Calculated properties

Within rev-vdW-DF2, a bilayer of GaSe-type GaInS2 (S-Ga-In-S from the bottom) on PtSe2 in AbC AccA stacking (sites lettered from the bottom, anions in capitals, strained to a common lattice) (remark: not checked against measurements) is found to have a theoretical band-gap energy of 1.23 eV.
Hf0.5Zr0.5O2 in the orthorhombic Pbcn structure with 6.25% Sn substitution on the cation sublattice (clamped to the polar phase's (001) plane at 0% biaxial strain, in its own lowest orientation, one quasi-random Hf15Zr15Sn2O64 cell) was studied in HSE06 on r2SCAN+rVV10 geometries (remark: not checked against measurements), where its theoretical band-gap energy (counting any defect levels) equals 5.76 eV.
calcium-doped Hf0.5Zr0.5O2 in the polar Pca2_1 phase, Ca on 6.25% of cation sites with compensating V_O on 3.12% of O sites (clamped to the polar phase's (111) plane at 0% biaxial strain, in its own lowest orientation, one quasi-random Hf15Zr15Ca2O62 cell) was studied in HSE06 on r2SCAN+rVV10 geometries (remark: not checked against measurements), where its theoretical band-gap energy (counting any defect levels) equals 5.09 eV.
GaN, layered hexagonal, buckling suppressed by constraint, cation-site dopants Mg (8.33%) and Ti (8.33%) (clamped to the wurtzite phase's (0001) plane at -2% biaxial strain, one quasi-random Ga40Mg4Ti4N48 cell) was studied in HSE06 on r2SCAN+rVV10 geometries (remark: this method missed its lab check), where its theoretical band-gap energy (counting any defect levels) equals 3.18 eV.
Within DD-PBE0 on r2SCAN+rVV10 geometries, a (001) superlattice of anatase TiO2 and HfO2 (5 and 1 cation planes in turn, stress-free, space group C2) (remark: not checked against measurements) is found to have a theoretical band-gap energy of 3.51 eV.
wurtzite AlN co-doped with Be (25% of cation sites) and Ti (25% of cation sites) (stress-free, one quasi-random Al24Be12Ti12N48 cell, uniform polarization reversal through the layered hexagonal structure) was studied in HSE06 on r2SCAN+rVV10 geometries, where its theoretical band-gap energy (at the transition state) equals 1.23 eV.
Within HSE06 on r2SCAN+rVV10 geometries, Hf0.5Zr0.5O2, tetragonal, S.G. P42/nmc, cation sites 9.38% Ga and 9.38% P (stress-free, one quasi-random Hf13Zr13Ga3P3O64 cell) (remark: not checked against measurements; the tetragonal cell is distorted, and is tetragonal only on average) is found to have a theoretical band-gap energy (counting any defect levels) of 5.42 eV.
cation-codoped polar orthorhombic HfO2 containing Sc (3.12% of cation sites) and P (3.12% of cation sites) (stress-free, one quasi-random Hf30ScPO64 cell) was studied in HSE06 (remark: not checked against measurements), where its theoretical band-gap energy (counting any defect levels) equals 5.94 eV.
Si-substituted perovskite SrZrO3 (1 Si on Zr sites per 8 formula units) (stress-free, space group R-3) was studied in DD-PBE0 on r2SCAN+rVV10 geometries (remark: not checked against measurements), where its theoretical band-gap energy equals 5.57 eV.
Within PBEsol, sphalerite-type Al0.75Sc0.25N with Mg and Hf occupying 4.17% and 4.17% of the cation sublattice, respectively (stress-free, one quasi-random Al32Sc12Hf2Mg2N48 cell) (remark: the same calculation in HSE06 missed its lab check) is found to have a theoretical band-gap energy (counting any defect levels) of 2.52 eV.
the polar Pca2₁ phase of HfO2 doped with N on 3.12% of anion sites and compensated by vacancies on 1.56% of O sites ((001) film at -2% biaxial strain, Hf32O61N2 cell, uniform polarization reversal with the polar and spacer layers swapping roles) was studied in HSE06 on r2SCAN+rVV10 geometries, where its theoretical band-gap energy (at the transition state) equals 4.82 eV.
cation-codoped polar orthorhombic ZrO2 containing Sr (3.12% of cation sites) and Nb (6.25% of cation sites) (stress-free, one quasi-random Zr29Nb2SrO64 cell, lowest unconstrained path found for polarization reversal in 32 formula units) was studied in HSE06 on r2SCAN+rVV10 geometries, where its theoretical band-gap energy (at the transition state) equals 4.84 eV.
Within PBEsol, non-polar orthorhombic (Pbcn) HfO2 with La on 6.25% of the cation sites and compensating vacancies on 1.56% of the O sites, with the dopants filling adjacent cation planes in turn, normal to the polar phase's b axis (stress-free, Hf30La2O63 cell) (remark: not checked against measurements) is found to have a theoretical band-gap energy (counting any defect levels) of 3.67 eV.
Within PBEsol, sphalerite-type GaN with Mg and Sn occupying 25% and 25% of the cation sublattice, respectively (stress-free, one quasi-random Ga24Mg12Sn12N48 cell) (remark: the same calculation in HSE06 missed its lab check) is found to have a theoretical band-gap energy (counting any defect levels) of 0.47 eV.
antipolar orthorhombic (Pbca) HfO2 with Sc on 6.25% of the cation sites and compensating vacancies on 1.56% of the O sites (clamped to the polar phase's (111) plane at -3% biaxial strain, in its own lowest orientation, one quasi-random Hf30Sc2O63 cell) was studied in r2SCAN+rVV10 (remark: not checked against measurements), where its theoretical band-gap energy (counting any defect levels) equals 4.05 eV.
HfO2, tetragonal, S.G. P42/nmc, cation sites 6.25% Y and 3.12% W (stress-free, one quasi-random Hf29Y2WO64 cell) was studied in HSE06 on r2SCAN+rVV10 geometries (remark: not checked against measurements), where its theoretical band-gap energy (counting any defect levels) equals 4.36 eV.
cation-codoped polar orthorhombic HfO2 containing Ca (6.25% of cation sites) and Ta (12.5% of cation sites) (stress-free, one quasi-random Hf26Ta4Ca2O64 cell) was studied in HSE06 (remark: not checked against measurements), where its theoretical band-gap energy (counting any defect levels) equals 5.32 eV.
Within HSE06 on r2SCAN+rVV10 geometries, perovskite GdScO3 ((110) film at +2% biaxial strain, space group Pnma) (remark: not checked against measurements; 4f levels left out) is found to have a theoretical band-gap energy of 6.42 eV.
HfO2 in the polar orthorhombic Pca2_1 structure with S substituted on 1.56% of the anion sites (stress-free, Hf32O63S cell, uniform polarization reversal with the polar and spacer layers swapping roles) was studied in HSE06 on r2SCAN+rVV10 geometries, where its theoretical band-gap energy (at the transition state) equals 5.47 eV.
monoclinic (P21/c) ZrO2 with Er on 6.25% of the cation sites and compensating vacancies on 1.56% of the O sites (clamped to the polar phase's (001) plane at +2% biaxial strain, in its own lowest orientation, one quasi-random Zr30Er2O63 cell) was studied in r2SCAN (remark: not checked against measurements; 4f levels left out), where its theoretical band-gap energy (counting any defect levels) equals 4.05 eV.
Within HSE06 on r2SCAN+rVV10 geometries, KNbO3 crystallized in a perovskite lattice ((111) film at 0% biaxial strain, space group Cm) (remark: not checked against measurements; functionals give different space groups) is found to have a theoretical band-gap energy of 3.53 eV.
cation-codoped polar orthorhombic HfO2 containing La (6.25% of cation sites) and W (3.12% of cation sites) (stress-free, one quasi-random Hf29La2WO64 cell) was studied in HSE06 (remark: not checked against measurements), where its theoretical band-gap energy (counting any defect levels) equals 4.16 eV.
Al-doped monoclinic ZrO2 (P21/c) with Al on 12.5% of cation sites and charge-compensating vacancies on 3.12% of O sites (clamped to the polar phase's (001) plane at -2% biaxial strain, in its own lowest orientation, one quasi-random Zr28Al4O62 cell) was studied in HSE06 on r2SCAN+rVV10 geometries (remark: not checked against measurements), where its theoretical band-gap energy (counting any defect levels) equals 5.19 eV.
CdI2-type bilayer ZnI2, parallel layers, stacking AbC BcA (sites lettered from the bottom, anions in capitals) was studied in HSE06 on r2SCAN+rVV10 geometries (remark: not checked against measurements), where its theoretical band-gap energy equals 2.78 eV.
Within HSE06 on r2SCAN+rVV10 geometries, wurtzite GaN co-doped with Ca (8.33% of cation sites) and Si (8.33% of cation sites) ((0001) film at -2% biaxial strain, one quasi-random Ga40Ca4Si4N48 cell, lowest unconstrained path found for polarization reversal in 48 formula units) is found to have a theoretical band-gap energy (at the transition state) of 2.95 eV.
Within LDA, AbbA/CaB-stacked PtSSe over GaS (S, Pt and Se planes from the bottom up) (sites lettered from the bottom, anions in capitals, strained to a common lattice) (remark: not checked against measurements) is found to have a theoretical band-gap energy of 1.01 eV.
Within HSE06 on r2SCAN+rVV10 geometries, Hf0.5Zr0.5O2:Ba,Nb (6.25 and 12.5 cat%, respectively) in the monoclinic P21/c phase (stress-free, one quasi-random Hf13Zr13Nb4Ba2O64 cell) (remark: not checked against measurements; the monoclinic phase is strongly distorted) is found to have a theoretical band-gap energy (counting any defect levels) of 4.32 eV.
sphalerite-type AlN with Zn and Sn occupying 4.17% and 4.17% of the cation sublattice, respectively (stress-free, one quasi-random Al44Zn2Sn2N48 cell) was studied in HSE06 on r2SCAN+rVV10 geometries (remark: this method missed its lab check), where its theoretical band-gap energy (counting any defect levels) equals 3.29 eV.
antipolar orthorhombic (Pbca) ZrO2 with N on 1.56% of the anion sites and F on 1.56% of the anion sites (stress-free, Zr32O62NF cell) was studied in LDA (remark: not checked against measurements), where its theoretical band-gap energy (counting any defect levels) equals 3.41 eV.
wurtzite AlN co-doped with Zn (16.7% of cation sites) and Zr (16.7% of cation sites) ((0001) film at -1% biaxial strain, one quasi-random Al32Zn8Zr8N48 cell, lowest unconstrained path found for polarization reversal in 48 formula units) was studied in HSE06 on r2SCAN+rVV10 geometries, where its theoretical band-gap energy (at the transition state) equals 2.95 eV.
gadolinium-doped HfO2 in the polar Pca2_1 phase, Gd on 12.5% of cation sites with compensating V_O on 3.12% of O sites (clamped to the polar phase's (001) plane at -2% biaxial strain, in its own lowest orientation, one quasi-random Hf28Gd4O62 cell) was studied in HSE06 on r2SCAN+rVV10 geometries (remark: not checked against measurements; 4f levels left out), where its theoretical band-gap energy (counting any defect levels) equals 5.40 eV.
Within r2SCAN+rVV10, Ho:Hf0.5Zr0.5O2 in the antipolar Pbca phase, 18.8 cation% Ho, with compensating V_O on 4.69% of O sites (stress-free, one quasi-random Hf13Zr13Ho6O61 cell) (remark: not checked against measurements; the antipolar phase is strongly distorted; a more distorted form of the stress-free antipolar phase is lower; 4f levels left out) is found to have a theoretical band-gap energy (counting any defect levels) of 4.25 eV.